Calculations on the ligand transfer F* + SiCl2(CH3)2 → Cl* + SiFCl(CH3)2, which hands Cl to a top Hf atom (originally bonded to 5 F and 1 O) on amorphous HfO2 with 6.7 F per nm² (1.19 nm² cell) with r2SCAN+rVV10 (remark: one patch of a glass that a learned potential made; the surface is metastable, as it has a lower form) yield a zero-point vibrational energy correction to the barrier from the adsorbed state of 0.01 eV, a ZPVE correction to the saddle-point energy relative to isolated reactants of 0.03 eV, a zero-point correction to the adsorption energy before reaction of 0.02 eV and a zero-point energy correction to the reaction energy, from separated reactants to separated products of 0.00 eV.